First-principles data

Task: estimate the HSE06 hybrid DFT result for 3R-MoSSe.
Answer: calculated lowest direct band-gap energy E_dir 2.143 eV

Q: What does r2SCAN meta-GGA give for a substitutional C impurity at the N site (next to 6 W) in ordered W₀.₇₅Mo₀.₂₅N [No. 187] (1-in-12 replacement)?
A: The D(E) averaged from about 0.4 eV below to about 0.4 eV above EF is 0.493 states/eV per atom.